TiLiCsSe3 (Cmc21)
functional: r2SCAN+rVV10
static dielectric constant: 18.7

ZnGa4 (P4/mcc)
functional: a learned potential, harmonic, on a structure that the potential relaxed and DFT didn't
frequency of the softest zone-centre optic mode with a machine-learning interatomic potential (negative when imaginary): 45 cm-1
highest Γ-point phonon frequency without LO-TO splitting (machine-learning potential): 233 cm-1
lowest vibrational wavenumber among modes that double the unit cell (machine-learned force field, negative when imaginary): 27 cm-1
largest imaginary phonon frequency from a machine-learning potential (given as negative, 0 if none): 0 cm-1
MLIP maximum phonon frequency: 235 cm-1
mean phonon frequency ⟨ω⟩ (MLIP): 98 cm-1

Be3Cr2B (P63/mmc)
functional: r2SCAN meta-GGA
calculated band gap E_g: 0.00 eV

Ba2H (P-4m2)
functional: r2SCAN with spin-orbit coupling
r2SCAN average energy separation of spin-split bands at the Fermi level: 17 meV

Nb3Zr (Cmcm)
functional: r2SCAN meta-GGA
E_form: 0.08 eV atom⁻¹

PdSrAs (P63/mmc)
functional: r2SCAN meta-GGA
minimum over directions of the r2SCAN phonon-limited resistivity ρ at room temperature: 21.25 μΩ-cm

PdLi2F (R-3m)
functional: r2SCAN meta-GGA
atomic volume: 11.0 Å3/atom

AuAgI2Cl2 (C2/c)
functional: r2SCAN+D4
atomic volume: 30.2 Å3/atom

TlPbAcCl6 (Imm2)
functional: r2SCAN+rVV10
lowest Γ-point optical vibrational wavenumber: 31 cm-1
highest Γ-point phonon frequency including LO–TO splitting: 223 cm-1
mean polar phonon frequency: 55 cm-1

half-Heusler MgPdSb (F-43m)
functional: r2SCAN meta-GGA
minimum over directions of the r2SCAN phonon-limited resistivity ρ at room temperature: 10.36 μΩ-cm
ρ_max/ρ_min over crystal directions in r2SCAN: 1
phonon-limited resistivity at 77 K from the Ziman formula (r2SCAN): 1.82 μΩ-cm
phonon-limited temperature coefficient of resistivity α (r2SCAN, 300 K): 0.36 % per K
Drude relaxation time at room temperature (r2SCAN): 12.0 fs
r2SCAN plasma frequency: 6.28 eV

NaBP2O7 (Pcca)
functional: r2SCAN meta-GGA
crystallographic density D_x: 2.22 g/cm³
E_hull (compound itself excluded from the hull): 36 meV/atom
E_coh: 5.49 eV atom⁻¹

TiWO10P2 (P1)
functional: r2SCAN+rVV10
pressure derivative of the average refractive index (dn/dP): 12.70 10⁻³ per GPa
max. stress optical coefficient (SOC): 16.74 per TPa
maximum acousto-optic figure of merit M_2 for longitudinal waves: 49.4 10⁻¹⁵ s³/kg
maximum n⁷p²/(ρv) for Brillouin scattering: 1046.6 10⁻⁹ m² s/kg

ordered AgTe0.25S1.75 (R3)
functional: GGA-PBEsol
atomic volume: 20.0 Å3/atom

Pb4OSe3 (Pmmn)
functional: HSE06 hybrid DFT
calculated smallest direct gap: 1.23 eV

MgLi2GeS4 (I-4), gap: own, wavelength: 589, thickness: 500
functional: r2SCAN meta-GGA
calculated optical absorption edge minus bandgap: 0.24 eV
calculated Kane energy at the minimum direct band gap: 0.07 eV
spread of the absorption onset energy E_onset between polarisations: 0.08 eV
optical absorption coefficient α at 589 nm: 0.00 per μm
maximum theoretical power conversion efficiency (PCE) of a solar absorber layer 500 nm thick: 0.9 %
refractive index at 589 nm: 2.23

Pb2KSbTe4 (R-3m)
functional: r2SCAN+rVV10
magnetic moment per atom: 0.00 μ_B/atom

ScCdCsSe3 (Cmcm)
functional: r2SCAN, of the electrons alone, at long wavelengths
index of refraction (n): 2.368
birefringence Δn: 0.466

Ba3TeO4Br2 (Amm2)
functional: r2SCAN+rVV10
E_form: -2.48 eV atom⁻¹

MnLuB2 (Pnma)
functional: r2SCAN meta-GGA
maximum on-site magnetic moment: 2.40 μB
absolute spin polarisation at the Fermi level: 0.0 %

Ba2GeSe4 (P21/m)
functional: r2SCAN+rVV10
static dielectric constant: 15.4

AlCsSbI7 (Cm)
functional: r2SCAN+rVV10
crystallographic density D_x: 4.48 g/cm³
E_hull (compound itself excluded from the hull): 35 meV/atom
E_coh: 2.57 eV atom⁻¹

ScCdRbTe3 (R-3m)
functional: r2SCAN meta-GGA
crystallographic density D_x: 4.97 g/cm³
E_hull (compound itself excluded from the hull): 24 meV/atom
E_coh: 3.26 eV atom⁻¹

reidite (ZrSiO4) (I41/a)
functional: r2SCAN meta-GGA
clamped-ion dielectric permittivity ε(∞): 4.22
wavenumber of the softest optical phonon: 200 cm-1
highest Γ-point phonon frequency including LO–TO splitting: 1022 cm-1
width of the range with a negative dielectric constant within the 770–1250 cm⁻¹ window: 57 cm-1
lab value: ZrSiO4 (phase not stated): electronic permittivity = 3.8 (from refractive index squared)

SnTl2F6 (P-3m1)
functional: HSE06 hybrid DFT
calculated band gap E_g: 5.49 eV

Be2TiN2 (P-3m1)
functional: r2SCAN meta-GGA
crystallographic density D_x: 4.09 g/cm³
Fermi-level density of states: 0.22 per eV per atom

SrSb2 (P21/m)
functional: r2SCAN+rVV10
E_form: -0.82 eV atom⁻¹

WCa3O6 (R3)
functional: r2SCAN meta-GGA
E_form: -3.04 eV atom⁻¹
lab value: WCa3O6 (P21/c): formation enthalpy = -2933 kJ/mol (298 K)

Pb5TlNi6Zr6 (C222)
functional: r2SCAN meta-GGA
atomic volume: 19.8 Å3/atom

Be4ZnS5 (Cmc21), temperature: 300, bands: hse06, carriers: holes, doping: 19
functional: perturbation theory (r2SCAN)
ε_∞ used in AMSET: 5.1

SrPd2Ge2 (I4/mmm)
functional: phonons alone in r2SCAN, at 300 K
electron mean free path λ at room temperature (r2SCAN): 4.3 nm

Al5Lu3C6 (P31m)
functional: r2SCAN+rVV10
hole effective mass in the heaviest direction: 0.99 m_0
splitting between the top two valence bands at the VBM: 0.09 eV
smallest splitting between the lowest and next conduction bands near the conduction band minimum: 0.90 eV
minimum VB1–VB2 splitting over states near the VBM: 0.02 eV
limited electron DOS mass: 1.45 m_0

Cu4ZrS4 (I-42m)
functional: r2SCAN+rVV10
calculated band gap E_g: 1.87 eV